## CaMgAuGa (C2/m)
r²SCAN results
colour CIELAB (L*): 81
colour CIELAB (a*): 2
colour CIELAB (b*): 2
colour CIELAB (C*): 3

## Sc5HfAl6 (Immm)
r²SCAN results
colour CIELAB (L*): 82
colour CIELAB (a*): -1
colour CIELAB (b*): 3
colour CIELAB (C*): 4

## Ca2PdPtSn4 (Amm2)
r²SCAN results
colour CIELAB (L*): 77
colour CIELAB (a*): -2
colour CIELAB (b*): 0.00
colour CIELAB (C*): 2

## Y3Mg3CuAgGa (P-6)
r²SCAN results
colour CIELAB (L*): 84
colour CIELAB (a*): -4
colour CIELAB (b*): 5
colour CIELAB (C*): 7

## Al5 Er1 Pt3 (Pnma, no. 62)
r²SCAN results
colour CIELAB (L*): 79
colour CIELAB (a*): 4
colour CIELAB (b*): 10
colour CIELAB (C*): 11

## Si1 V1 Y1 (P4/nmm, no. 129)
r²SCAN results
colour CIELAB (L*): 75
colour CIELAB (a*): 1
colour CIELAB (b*): 1
colour CIELAB (C*): 2

## Ga4 La2 Pt1 Zn3 (P4̄m2, no. 115)
r²SCAN results
colour CIELAB (L*): 80
colour CIELAB (a*): 0.00
colour CIELAB (b*): 3
colour CIELAB (C*): 3

## PdPtSi (P-62m)
r²SCAN results
colour CIELAB (L*): 78
colour CIELAB (a*): 7
colour CIELAB (b*): 3
colour CIELAB (C*): 8

## Al1 Pd8 Ta2 (Immm, no. 71)
r²SCAN results
colour CIELAB (L*): 80
colour CIELAB (a*): 1
colour CIELAB (b*): -1
colour CIELAB (C*): 2

## Mg3 Pt2 Zr2 (R3̄m, no. 166)
r²SCAN results
colour CIELAB (L*): 76
colour CIELAB (a*): 0.00
colour CIELAB (b*): 1
colour CIELAB (C*): 1

## Al4 Cu1 Ga3 La2 (P4̄m2, no. 115)
r²SCAN results
colour CIELAB (L*): 81
colour CIELAB (a*): 1
colour CIELAB (b*): 1
colour CIELAB (C*): 2

## Ga2 Ir3 Mg3 (Immm, no. 71)
r²SCAN results
colour CIELAB (L*): 77
colour CIELAB (a*): 0.00
colour CIELAB (b*): 4
colour CIELAB (C*): 4